Simulation summary

crystal	case	functional	remark	result
GaS 4-layer slab, AbbA/BccB/CbbC/AccA stacking	sites lettered from the bottom, anions in capitals	r²SCAN+rVV10	-	vertical distance between the adjacent surface atomic planes of layers 1 and 2, counted from the bottom 3.185 angstrom; vertical distance between the adjacent surface atomic planes of layers 2 and 3, counted from the bottom 3.203 angstrom; vertical distance between the adjacent surface atomic planes of layers 3 and 4, counted from the bottom 3.185 angstrom
6-layer stack of BN in Ab Bc Ca Bc Ca Ab stacking	sites lettered from the bottom, anions in capitals	rev-vdW-DF2	not checked against measurements	vertical distance between the adjacent surface atomic planes of layers 1 and 2, counted from the bottom 3.272 angstrom; vertical distance between the adjacent surface atomic planes of layers 2 and 3, counted from the bottom 3.261 angstrom; vertical distance between the adjacent surface atomic planes of layers 3 and 4, counted from the bottom 3.257 angstrom; vertical distance between the adjacent surface atomic planes of layers 4 and 5, counted from the bottom 3.258 angstrom; vertical distance between the adjacent surface atomic planes of layers 5 and 6, counted from the bottom 3.272 angstrom